Computed values

According to ωB97X-D3(BJ), the vapor-phase reaction of CoCl2(TMEDA) with SiH(CH3)3 to form CoHCl(TMEDA) and SiCl(CH3)3 (tmeda: tetramethylethylenediamine) has a length of the newly formed Si–Cl bond in the second product of 2.08 Å, a Mayer bond order (MBO) of the newly formed Si–Cl bond in the second product of 1.09 and a Si Hirshfeld charge (product 2) of 0.39 e.